First-principles data

1. NaAgCdPbO4 [I-4]: AM05 (remark: doubtful: it includes the strain energy of another functional's geometry) energy of mixing from Ag2CdPbO4 and Na2CdPbO4 in the I-42m structure -2.750 meV/atom